- amorphous InGaZnO4 of low density (5.24 g/cm³), O atom (bonded to 1 In and 2 Zn; to 2 In and 1 Zn without the defect; 2.63 Å from the defect) at an O vacancy holding one H (charge +1; as H on metal; the missing O was bonded to 1 In, 1 Ga and 1 Zn; nearest metals In at 2.1 Å, Zn at 2.4 Å, Ga at 3.3 Å, In at 3.5 Å and Zn at 3.7 Å): r2SCAN meta-GGA (remark: such values missed their lab check; a learned potential made the glass; includes a lasting rearrangement of the glass; the sign means little, as η is near 1) ¹⁷O C_Q 4.19 MHz, asymmetry η_Q of the quadrupole coupling tensor 0.99